Simulation summary

With PBE0-D3(BJ)/SMD//B3LYP-D4 with no outer waters, we obtain for the aqueous conversion of [Ni(C3H4N2)(OH)(H2O)4]⁺ (octahedral, triplet, ligand bound by 1 ring N, protonated at ring N) to [Ni(C3H4N2)(OH)(H2O)3]⁺ (square pyramidal, triplet, ligand bound by 1 ring N, protonated at ring N) (balanced by liquid water; ligand, in any protonation state: pyrazole) (remark: not checked against measurements) a standard Gibbs energy change at 25 °C of 14.6 kJ/mol.
With PBE0-D3(BJ)/SMD//B3LYP-D4 with no outer waters, we obtain for the aqueous conversion of [Cu(C2O4)2(H2O)]²⁻ (square pyramidal, doublet, ligand bound by 4 carboxyl O) to [Cu(C2O4)2(H2O)2]²⁻ (octahedral, doublet, ligand bound by 4 carboxyl O) (balanced by liquid water; ligand, in any protonation state: oxalate) (remark: not checked against measurements) a standard Gibbs energy change at 25 °C of 31.1 kJ/mol.